{"compound": "titanium", "space_group": "P63/mmc", "system": "vacancy-trapped fluorine, vacancies in equilibrium, under 1 bar each of HF and H2, if no compound forms", "method": "r2SCAN meta-GGA", "remark": "not checked against measurements", "log10 of the solubility in F atoms per host atom (100 °C)": -10.5, "log10 of the solubility in F atoms per host atom (400 °C)": -7.5, "log10 of the solubility in F atoms per host atom (800 °C)": -6.0}
{"compound": "platinum dialuminide", "space_group": "Fm-3m", "system": "interstitial F (F_{i}), under 1 bar each of HF and H2, if no compound forms", "method": "r2SCAN+rVV10 on rescaled r2SCAN geometries", "remark": "not checked against measurements; a lower, broken-up form of the interstitial isn't counted", "log10 of the solubility in F atoms per host atom (100 °C)": -16.1, "log10 of the solubility in F atoms per host atom (400 °C)": -10.5, "log10 of the solubility in F atoms per host atom (800 °C)": -7.8}
{"compound": "tantalum heminitride", "space_group": "P-31m", "system": "interstitial F (F_{i}), under 1 bar each of HF and H2, if no compound forms", "method": "RPBE on rescaled r2SCAN geometries", "remark": "not checked against measurements", "log10 of the solubility in F atoms per host atom (100 °C)": -45.4, "log10 of the solubility in F atoms per host atom (400 °C)": -27.5, "log10 of the solubility in F atoms per host atom (800 °C)": -19.1}
{"compound": "tantalum disilicide", "space_group": "P6222", "system": "interstitial F (F_{i}), under 1 bar of F2, if no compound forms", "method": "r2SCAN+rVV10 on rescaled r2SCAN geometries", "remark": "not checked against measurements", "log10 of the solubility in F atoms per host atom (100 °C)": -16.3, "log10 of the solubility in F atoms per host atom (400 °C)": -10.9, "log10 of the solubility in F atoms per host atom (800 °C)": -8.3}
{"compound": "copper", "space_group": "Fm-3m", "system": "interstitial F (F_{i}), under 1 bar of F2, if no compound forms", "method": "r2SCAN meta-GGA", "remark": "not checked against measurements", "log10 of the solubility in F atoms per host atom (100 °C)": -6.8, "log10 of the solubility in F atoms per host atom (400 °C)": -5.5, "log10 of the solubility in F atoms per host atom (800 °C)": -4.8}
{"compound": "nickel monoaluminide", "space_group": "Pm-3m", "system": "interstitial F (F_{i}), under 1 bar of F2, if no compound forms", "method": "r2SCAN+rVV10 on rescaled r2SCAN geometries", "remark": "not checked against measurements", "log10 of the solubility in F atoms per host atom (100 °C)": -4.8, "log10 of the solubility in F atoms per host atom (400 °C)": -4.2, "log10 of the solubility in F atoms per host atom (800 °C)": -3.9}
{"compound": "cobalt metal", "space_group": "Fm-3m", "system": "interstitial F (F_{i}), ferromagnetic, under 1 bar of F2, if no compound forms", "method": "RPBE", "remark": "not checked against measurements", "log10 of the solubility in F atoms per host atom (100 °C)": -23.4, "log10 of the solubility in F atoms per host atom (400 °C)": -14.8, "log10 of the solubility in F atoms per host atom (800 °C)": -10.7}
{"compound": "titanium disilicide", "space_group": "Fddd", "system": "interstitial F (F_{i}), under 1 bar of F2, if no compound forms", "method": "r2SCAN+rVV10 on rescaled r2SCAN geometries", "remark": "not checked against measurements; beyond the dilute limit, so only a formal value", "log10 of the solubility in F atoms per host atom (100 °C)": -1.4}